Simulation summary

We ran PBE0-D3(BJ) on the gas-phase reaction Fe(iPr-amd)2 + HF → FeF(iPr-amd) + HiPr-amd (iPr-amd: N,N'-diisopropylacetamidinato) (remark: not checked against measurements) and found that its 298 K reaction enthalpy is -4.9 kJ mol⁻¹ and its molar reaction entropy Δ_rS_m at 298 K and 1 bar is 68 J/(mol K).

We ran r2SCAN-D4//ωB97X-D3(BJ) on the gas-phase reaction Hf(CH3O)3Cp + Si(NH2)4 → Hf(CH3O)2(NH2)Cp + Si(NH2)3(OCH3) (second reactant: a molecular model of an amino group; surface modeled: silicon nitride) (remark: not checked against measurements) and found that its ΔHr(T = 298 K) is 24.0 kJ mol⁻¹.

We ran PBE0-D3(BJ)//ωB97X-D3(BJ) on the gas-phase oxidative addition RhCp(CO) + H2O → RhHCp(OH)(CO) (remark: the same calculation in ωB97M-V missed its lab check on transition metals' reaction enthalpies) and found that its ΔHr(T = 298 K) is -38.4 kJ mol⁻¹.

When the gas-phase ligand exchange Ni(acac)2 + AlCl3 → Ni(acac)Cl + Al(acac)Cl2 (acac: acetylacetonate) is calculated with PW6B95-D3(BJ)//ωB97X-D3(BJ) (remark: not checked against measurements; a ground state's spin is unsure), the ΔHr(T = 298 K) is -111.0 kJ mol⁻¹.